DFT results

Within diffusion Monte Carlo on cohesion (with LDA's fixed nodes), Ca12Be17O29 in F-43m is found to have an atomisation energy per atom calculated with diffusion QMC of 5.818 eV atom⁻¹.
beta-NaFeO2-type magnesium silicon nitride was studied in diffusion Monte Carlo on cohesion (with LDA's fixed nodes), where its atomisation energy per atom calculated with diffusion QMC equals 5.347 eV atom⁻¹.
β-Ca2SiO4 in P21/c was studied in diffusion Monte Carlo on cohesion (with LDA's fixed nodes), where its atomisation energy per atom calculated with diffusion QMC equals 6.13 eV atom⁻¹.
Within diffusion Monte Carlo on cohesion (with LDA's fixed nodes), gamma-MgH2 in Pbcn is found to have an atomisation energy per atom calculated with diffusion QMC of 2.36 eV atom⁻¹. In the lab, MgH2 (P42/mnm) shows a cohesive energy of 658.3 kJ/mol (enthalpy of atomisation at 298 K).
BaSe2S in P21 was studied in diffusion Monte Carlo on cohesion (with LDA's fixed nodes), where its atomisation energy per atom calculated with diffusion QMC equals 3.74 eV atom⁻¹.
Within diffusion Monte Carlo on cohesion (with LDA's fixed nodes), Sr3TeO4Br2 in Amm2 is found to have an atomisation energy per atom calculated with diffusion QMC of 4.54 eV atom⁻¹.
rock-salt BaTe in Fm-3m was studied in diffusion Monte Carlo on cohesion (with LDA's fixed nodes), where its atomisation energy per atom calculated with diffusion QMC equals 4.34 eV atom⁻¹. In experiments on BaTe (Fm-3m), the cohesive energy is 707 kJ/mol (heats of formation).
Within diffusion Monte Carlo on cohesion (with LDA's fixed nodes), α-boron trioxide in P3121 is found to have an atomisation energy per atom calculated with diffusion QMC of 6.68 eV atom⁻¹. When it is measured, the cohesive energy is 6.4718 eV per atom (hexagonal, 0 K).